Calculated properties

With r2SCAN+rVV10, we obtain for wurtzite ZnO with Li on 25% of the cation sites and Al on 25% of the cation sites (stress-free, one quasi-random Zn24Li12Al12O48 cell) (remark: not checked against measurements) an a-axis lattice constant of 3.157 Å and a unit-cell parameter c of 5.032 Å.
Calculations on Si on Ga's site next to interstitial F in InGaZnO4 in P2/m (Ga and Zn ordered in rows, charge +1, spin 1/2, about C1 symmetry, nucleus: O with 1 Ga at 1.87 Å and 2 Zn at 1.96 to 2.05 Å, 2.25 Å from the atom with the most spin) with r2SCAN on HSE06 geometries (remark: a lower, rearranged state exists) yield a ¹⁷O quadrupolar coupling constant C$_{Q}$ of -4.17 MHz and a Voronoi spin population of the atom of 0.329 electrons.